First-principles data

mBEEF run on cubic La6Al2CO [Fm-3m, #225] (remark: doubtful: the cell and its end members may not have kept one structure) finished: energy of mixing from La3AlC and La3AlO in the Pm-3m structure = -45.77 meV/atom